Computed values

formula, symmetry, case, theory, remark, result
CuAu-type In₀.₅Ga₀.₅As, -, "Zn atom occupying a Ga lattice site complexed with a vacancy on the In sublattice, long-range-ordered alloy", HSE06, Zn_Ga–v_In(0) can rearrange into a lower defect; the host may rearrange around Zn_Ga–v_In(0); v_In can rearrange into a lower defect, "binding energy (Fermi energy at the valence band edge, positive means attraction) 1.00 eV; binding energy (Fermi energy at mid-gap, positive means attraction) 0.45 eV; binding energy (Fermi energy at the conduction band edge, positive means attraction) -0.35 eV; binding energy (neutral defects, positive means attraction) 1.00 eV"
zinc-blende GaP, F-43m, Cd on Ga's site next to Si on Ga's site, r2SCAN, -, "binding energy (Cd_Ga¹⁻ + Si_Ga¹⁺ ⇌ (Cd_Ga–Si_Ga)⁰, positive means attraction) 0.39 eV"
4H-silicon carbide, -, "Mn atom occupying a C lattice site, on the 2a site, fractional coordinates 0, 0, 0.19", DD-RSH-CAM, further charges may be stable, (3+/2+) thermodynamic transition level above the valence band edge 0.64 eV; (3+/2+) thermodynamic transition level below the conduction band edge 2.72 eV; (2+/1+) thermodynamic transition level below the conduction band edge 1.44 eV; (1+/0) thermodynamic transition level above the valence band edge 2.81 eV; (1+/0) thermodynamic transition level below the conduction band edge 0.55 eV
BaCa2Ge3O9, P-1, "(010) surface, ending in O over O, Ba, Ge and O", r2SCAN, -, E − E_VBM of occupied surface states 0.52 eV; isotropic surface stress f (tensile positive) 1.1 N/m
CsSb(PO₄)₂ (0001), #147, "terminated by half a plane of Cs over O, from the bulk band edges", r2SCAN, -, VBM depth below vacuum 5.78 eV
Fe₅Si₃ (211), #229, terminated by half a plane of Fe₂Si₂ over Fe₃Si, r2SCAN, -, isotropic surface stress f (tensile positive) 1.0 N/m
Ni₂MnGa (001), #139, terminated by half a plane of MnGa over 2 Ni, r2SCAN, -, workfunction 4.07 eV
La₂Cu₃Ga (001), #69, terminated by half a plane of CuGa over 2 Cu, r2SCAN, -, workfunction 3.95 eV
quartz (silica), #154, vacancy on the Si sublattice complexed with a Li interstitial, PBE0, the atom fills the vacancy; v_Si–Li_i(-3) may not be converged, (2−/3−) thermodynamic transition level above the valence band edge 5.20 eV
InIrO₄ (100), #14, terminated by O over Ir, r2SCAN, -, workfunction 5.29 eV
MnFeAl12, Amm2, "(100) surface, ending in Al over MnAl2 and, on the other side, ending in 2 Al over Al and FeAl2", r2SCAN, -, mean surface excess energy per unit area 1.42 J/m2; half the trace of the mean surface stress tensor (tensile positive) 1.9 N/m
BaCuSeF, #129, "antisite Se on the F sublattice, defect formation energy minimized over growth conditions", r2SCAN with HSE06 band edges, -, "E_f(q = 0, E_F = E_VBM) 3.49 eV; E_f(q = -1, E_F = E_VBM) 3.59 eV"